DFT results

[B3LYP-D4/C-PCM with 12 explicit outer waters] aqueous [Fe(C3H7NO2)(OH)(H2O)4]²⁺, octahedral, sextet, ligand bound by 1 carboxyl O, protonated at amine N; ligand, in any protonation state: L-alaninate: average Fe–O(carboxyl) bond length = 2.065 Å, average Fe–OH bond length = 1.883 Å, average Fe–Ow bond distance = 2.095 Å, count of donated hydrogen bonds to outer-sphere water = 9, number of hydrogen bonds accepted from outer-sphere water molecules = 3
[B3LYP-D4/C-PCM with 12 explicit outer waters] [Fe(C₄H₅O₆)(H₂O)₄]2+ in water, octahedral, sextet, ligand bound by 1 alcohol OH and 1 carboxyl O, protonated at alcohol O, carboxyl O and coordinated alcohol O; ligand, in any protonation state: L-tartrate: average Fe–O(carboxyl) bond length = 1.996 Å, mean bond length from Fe to the ligand's alcohol OH = 2.080 Å, average Fe–Ow bond distance = 2.034 Å, count of donated hydrogen bonds to outer-sphere water = 8, number of hydrogen bonds accepted from outer-sphere water molecules = 3
[B3LYP-D4/C-PCM with 12 explicit outer waters] [Fe(C₂O₄)(H₂O)₄]⁺ in aqueous solution, octahedral, sextet, ligand bound by 2 carboxyl O; ligand, in any protonation state: oxalate: average Fe–O(carboxyl) bond length = 2.001 Å, average Fe–Ow bond distance = 2.062 Å, count of donated hydrogen bonds to outer-sphere water = 8, number of hydrogen bonds accepted from outer-sphere water molecules = 4